First-principles data

At the r2SCAN+D4 level, an atomically thin sheet of SiS<sub>2</sub> (bilayer, parallel stacking, S above subsurface S) shows a computed minimum vertical band gap of 2.375 eV.
At the HSE06+D3 level, an atomically thin sheet of PbZnSeTe (parallel-stacked bilayer, Se on top of Zn) shows a computed minimum vertical band gap of 1.704 eV and an interlayer binding energy of the bilayer of 0.191 J/m^2.